Simulation summary

With HSE06, we obtain for Zn_Ga-Fe_Ga in beta-Ga2O3 (C2/m) (S = 3/2 center of charge +1 and roughly C1 symmetry, on one Ga site coordinated by 4 O at 1.84 Å on average and another by 6 O at 2.00 Å on average) (remark: the ground state is unsure) a net spin on all the Fe atoms of 2.76 electrons, a net spin on all the Ga atoms of 0.03 electrons, a net spin on all the O atoms of 0.21 electrons and a net spin on all the Zn atoms of 0.01 electrons.